PW6B95-D3(BJ)//ωB97X-D3(BJ) gives the gas-phase reaction SiH(CH₃)₃ + HBr → SiHBr(CH₃)₂ + CH₄ (remark: the same calculation in ωB97M-V missed its lab check on activation energies) an enthalpic barrier at 298 K from infinitely separated reactants along the singlet reaction path of 129.9 kJ/mol.
ωB97M-V/C-PCM//B3LYP-D4 predicts that Si–Si bond cleavage by water in the Si cluster model Si(SiH₃)(OH)₂-SiH₃ in the aqueous phase (2 further explicit waters, in pure water, direct path with no adduct) (remark: this method missed its lab check) has a free energy of the pre-reaction complex with respect to the isolated reactants at 25 °C of 10.1 kJ/mol, a relative Gibbs free energy of TS1 (Si-O bond making, Si-Si bond breaking, 25 °C, separated reactants = 0) of 102.8 kJ/mol, a relative Gibbs energy ΔG of the intermediate (bond cleaved, incoming group bound to the central atom, 25 °C, separated reactants as zero) of 92.2 kJ/mol, a Gibbs free energy change from the isolated reactants to the second transition state (hydrogen transfer) at 25 °C of 97.7 kJ/mol and a free energy of the product complex with respect to the isolated reactants at 25 °C of -98.3 kJ/mol.
r²SCAN on HSE06 geometries predicts that the complex formed by interstitial Cr and substitutional Au in elemental silicon (charge +1, spin 1, about C3v symmetry, nucleus: Au with 4 Si at 2.36 to 2.49 Å and 1 Cr at 2.59 Å, part of the defect, 2.59 Å from the atom with the most spin) (remark: may be spin-contaminated) has a Voronoi spin population of the atom of -0.273 electrons.
r²SCAN + T-matrix and Boltzmann transport predicts that Ga incorporated on the Si sublattice in β-trisilicon tetranitride (neutral, 1 unpaired electron, 1e20 defects/cm³) (remark: this method missed its lab check; leaves out scattering by the defect's spin or reorientation; may not be converged in the phonon mesh; this method makes the pure crystal's conductivity far too high; sensitive to a small gap between the defect's levels) has an in-plane (⊥ c) lattice thermal conductivity at room temperature of 64.2 W/mK and a lattice contribution to the thermal conductivity in the c direction at room temperature of 115 W/mK.
DFT-r2SCAN gives an O atom (bonded to 4 Zn; 2.96 Å from the defect) at interstitial H (charge -1; as H on metal; nearest metals Zn at 1.6 Å, Zn at 1.8 Å, Zn at 2.2 Å, Zn at 3.3 Å and Zn at 3.3 Å) in amorphous oxide of In and Zn in the atomic ratio 1:5 (remark: not checked against measurements; a learned potential made the glass; usually not the lowest form at this charge; includes a lasting rearrangement of the glass; without the cell's charged background, about 0.2 eV higher per unit of positive charge; with the core hole its sign may differ) an O 1s binding energy shift in the initial-state approximation, relative to the O mean in the pristine film of -0.09 eV and an initial-state O 1s core-level binding energy shift relative to the same atom in the defect-free structure of -0.06 eV.
DFT-HSE06 predicts that the complex formed by a N self-interstitial and Al incorporated on the Ga sublattice in gallium(III) nitride (in its lowest form at each charge) (remark: not checked against measurements) has a donor level (+/0) above E_v of 1.92 eV, a linear pressure coefficient of ε(+1/0) − E_VBM of -13 meV/GPa and a pressure coefficient of the (+1/0) transition level relative to the conduction band, as depth below the CBM of 51 meV/GPa.
DFT-r2SCAN gives Rh incorporated on the N sublattice in dititanium nitride in P4₂/mnm, No. 136 (rich limits set by the pure elements or spontaneous vacancies, ignoring other compounds) (remark: not checked against measurements) a defect formation energy of dissolved Rh, Ti-rich chemical potentials, bulk Rh reference of 2.43 eV and a defect formation energy of dissolved Rh, N-rich chemical potentials, bulk Rh reference of 6.83 eV.
rev-vdW-DF2 gives the band of the O-H stretch of weakly hydrogen-bonded OH bonded to Si (the higher in wavenumber of 2 such; 2 modes per cell) at the reacting site before the step O-SiMe3* + MoO2Cl2 → O-MoO2Cl* + SiMe3Cl (earlier: SiMe3(NMe2) binds at O-H and loses NMe2 as HNMe2) on α-cristobalite SiO2(101) with 4.9 single silanols per nm² (1.6 nm² cell) (remark: not checked against measurements) an infrared intensity per cell for polarization perpendicular to the surface of 1.4 km/mol.
RPBE gives titanium trialuminide in I4/mmm, No. 139 (D022 structure, in tension along [001], other stresses relaxed) (remark: past the first instability in r2SCAN) a σ_true at 22.5% tensile strain of 23.1 GPa, a σ_true at 25% tensile strain of 23.5 GPa, a σ_true at 27.5% tensile strain of 23.6 GPa, a σ_true at 30% tensile strain of 23.4 GPa and a σ_true at 32.5% tensile strain of 22.8 GPa.
harmonic transition-state theory on optB88-vdW//rev-vdW-DF2 gives the reaction CH3OH* → CH3* + OH* on Ir(211) precovered with 1.6 (MeCp) per nm² (1.82 nm² cell) (remark: the same calculation in rev-vdW-DF2 missed its lab check on clean surfaces' barriers; a lower path, on which other bonds change too, may exist) a 200 °C forward rate constant, log10(k/s⁻¹) of -1.9, a 300 °C forward rate constant, log10(k/s⁻¹) of 0.6, a 400 °C forward rate constant, log10(k/s⁻¹) of 2.5, a log10(k_rev/s⁻¹) at 300 °C, per site at unit coverages of -9.4 and a base-10 logarithm of the reaction probability per incident gas molecule at 300 °C, if not blocked by the layer of -8.9.
PBEsol on HSE06 geometries predicts that Nb on Zr's site next to Sc on Zr's site in monoclinic ZrO2 in P21/c (charge -1, spin 1/2, about C1 symmetry, nucleus: Sc with 7 O at 2.07 to 2.32 Å, part of the defect, 3.87 Å from the atom with the most spin) has a Voronoi spin population of the atom of 0.007 electrons.
r²SCAN with half a core hole predicts that an O atom (of a hydroxyl; neighbours Ga at 1.97 Å (which has 4 O), Ga at 1.97 Å (5 O); H at 0.983 Å; 0.98 Å from the defect) at interstitial H (charge +1; as a hydroxyl; nearest metals Ga at 2.4 Å, Ga at 2.4 Å, Ga at 2.7 Å, In at 3.1 Å and Ga at 3.1 Å) in amorphous 1:4:1 indium-gallium-zinc oxide (remark: such values missed their lab check; a learned potential made the glass) has an O K-edge absorption onset shift relative to the same atom without the defect of 2.03 eV and an O K-edge NEXAFS centroid shift referenced to the same atom without the defect of 1.38 eV.
rev-vdW-DF2 predicts that interstitial C in the subsurface of Si-terminated ZrSi₂(021) (axes c < a < b, 1.6 C atoms/nm², most stable site 2.58 to 5.16 Å deep) has a largest host-lattice atomic displacement u_max of 0.36 Å and an elastic strain energy stored in the host lattice of 1.01 eV.
binary-encounter-Bethe (BEB) theory on G0W0 levels//ωB97X-D3(BJ) predicts that gaseous FeH2 (name: iron dihydride) (remark: not checked against measurements) has an electron-impact total ionization cross section (TICS) at 12 eV of 0.399 Å², an electron-impact total ionization cross section (TICS) at 15 eV of 1.22 Å², an electron-impact total ionization cross section (TICS) at 20 eV of 2.43 Å², an electron-impact total ionization cross section (TICS) at 30 eV of 3.81 Å², an electron-impact total ionization cross section (TICS) at 50 eV of 4.72 Å² and an electron-impact total ionization cross section (TICS) at 70 eV of 4.87 Å².
rev-vdW-DF2 gives EtSH adsorbed on TiN(111), with a full layer of F in the places of the next N (coverage 1.08 per nm², intact) (remark: not checked against measurements; an idealized termination) an adsorption energy E_ads (negative = exothermic) of -0.25 eV.
ωB97M-V//ωB97X-D3(BJ) gives the product complex of the gas-phase protolysis Ni(Me-amd)2 + HCOOH → Ni(Me-amd)(HCOO) + HMe-amd (singlet; HMe-amd: N,N'-dimethylacetamidine, Me-amd: N,N'-dimethylacetamidinate) (remark: not checked against measurements) a ΔH(298 K) relative to separated reactants of -120.1 kJ/mol.
DFT-r2SCAN predicts that an interstitial Ag impurity in carbon-doped silicon oxide (SiCOH) with 2 CH3 per 3 Si (charge 0, mean over cells) (remark: the glass is a bond-switching model) has an atoms-in-molecules charge of Ag at the migration TS of 0.08 e, a transition-state total magnetic moment for migration of 1 μB, a distance between Ag and the closest neighboring atom in the activated state of migration of 2.31 Å and a network deformation energy of the glass in the activated state of the diffusion hop of 0.14 eV.
ωB97X-D3(BJ) predicts that the transition state of the gas-phase protolysis Ta((CH3)3CN)(N(CH3)2)3 + H2O2 → Ta((CH3)3CN)(N(CH3)2)2(OOH) + HN(CH3)2 (singlet path) has an imaginary frequency magnitude of 595 1/cm and a sum of Hirshfeld charges on the atoms of the first reactant of 0.12 e.
r²SCAN+rVV10 gives a shorted capacitor of polar (Pca21) Hf0.5Zr0.5O2 (001) between RuAl(110) electrodes (8 cation planes thick, ordered alloy, CsCl-type RuAl strained to fit the film, abrupt single-domain model, polarization counted from cubic fluorite, with 1/2 O removed for each outermost cation at its top interface, polarized away from the top interface) (remark: not checked against measurements) an out-of-plane electric field E_film (negative if opposed to the polarization P) of 2.0 MV/cm.
DFT-PBEsol predicts that Hf on W's site at the ⟨100⟩ edge dislocation in W in Im-3m (Burgers vector ⟨100⟩, line along ⟨011⟩, glide plane (011), one defect per 8.9 Å of line) has a nearest-neighbor distance of Hf in the bulk of 2.77 Å and a Lowdin charge of Hf, bulk of -0.13 e.
PBEsol ΔSCF on r²SCAN+rVV10 geometries predicts that a C atom (bonded to 3 F and C) of intact adsorbed CF3COOH on TaN(100) (cubic, clean, distorted) (coverage 0.65 per nm²) (remark: its lab check passed, but had no case like this; the thin slab distorts; the surface is metastable, as it has a lower form; the slab is probably too thin, so it may be 0.4 eV off) has a C 1s binding energy (referenced to the Fermi level, calibrated to one measured line) of 291.68 eV.
LAK with a full core hole on r²SCAN geometries gives an O atom (neighbours Zn at 1.90 Å (which has 4 O), Zn at 1.98 Å (4 O), Zn at 2.00 Å (4 O), In at 2.13 Å (5 O)) in amorphous oxide of In and Zn in the atomic ratio 1:1 (defect-free, quenched sample 7, 1 eV broadening, energy scale calibrated to ZnO's measured peak) (remark: not checked against measurements; a learned potential made the glass) a X-ray absorption cross-section σ at O K-edge peak 1 of 3 of 0.93 Mb, a peak absorption cross section at the oxygen K edge (2nd peak out of 3) of 0.99 Mb and an O K-edge absorption cross section at the 3rd of 3 peaks of 0.43 Mb.
DFT-HSE06 predicts that an O vacancy with added 2 Cl near the interface of SiO2 on Si(001) (model 2) (0.8 Å into the Si from interface 1) (remark: one site in one model; this method missed its lab check) has an isotropic hyperfine coupling constant A_iso of the 29Si nucleus with the most spin density, charge state -1 of -507.6 MHz.
DFT-r2SCAN predicts that the complex formed by a Sc monovacancy and N incorporated on the O sublattice in bixbyite scandium(III) oxide (charge +4, C1 symmetry, local vibrational mode: the highest of 5 found about its light atoms) (remark: its lab check passed, but had no case like this) has a harmonic wavenumber of 1499 1/cm, a harmonic LVM frequency (defect nitrogen as ¹⁵N instead of ¹⁴N) of 1464 1/cm and a harmonic vibrational frequency with ¹⁸O substituted for ¹⁶O at an O site 1.23 Å from the defect N atom of 1484 1/cm.